At the r2SCAN level, Ni7La3Ge4 (space group C2/m, #12) shows a formation energy per atom of -0.51 eV/atom. At the r2SCAN level, LaSr2F7 (space group R3m, #160) shows a mean atoms-in-molecules (AIM) basin volume for Sr of 16.6 Å^3, a mean atoms-in-molecules (AIM) basin volume for La of 17.3 Å^3 and a mean atoms-in-molecules (AIM) basin volume for F of 14.3 Å^3. At the r2SCAN level, CaZn6Ga2 (space group P4/mmm) shows a bare intraband plasma frequency ħω_p of 6.73 eV, a minimum unscreened ħω_p over polarizations of 6.48 eV, a ħω of the lowest plasmon of 12.82 eV, a Q_LSP (−ε′/ε″) at 633 nm of 0.29, a solar absorptance of an opaque sample of 31 % and a luminous transmittance T_lum for a 10 nm thin film of 14 %. At the r2SCAN level, Tb3Se4 (space group I-43d) shows a ρ of 8.02 g/cm3.